Computed values

- amorphous In-Ga-O with In:Ga = 1:1, O atom (bonded to 1 In and 2 Ga; 3.89 Å from the defect) at interstitial H (charge +1; as a hydroxyl; nearest metals In at 2.7 Å, In at 2.7 Å, In at 2.8 Å, Ga at 3.0 Å and Ga at 3.4 Å): DFT (r2SCAN) (remark: such values missed their lab check; a learned potential made the glass) quadrupole coupling C_Q of ¹⁷O 5.09 MHz, field-gradient asymmetry η 0.15